Simulation summary

[r2SCAN on r2SCAN+rVV10 geometries] Ir(111), with a quarter layer of O in fcc hollows (2×2), surface Ir atom (bonded to 9 Ir, and to C of the adsorbate; 1.2 Å below the adsorbate-free surface's top heavy atom; one of 2 alike) beside reacted GaMe3 (split into CH3Ga (on Ir) and 2 × CH3 (on Ir)), coverage 0.98 per nm² (remark: other products may be lower): net Bader charge of the iridium atom in the ground state = 0.09 e, QTAIM charge of Ir in the presence of the core hole, including the hole's charge = -0.10 e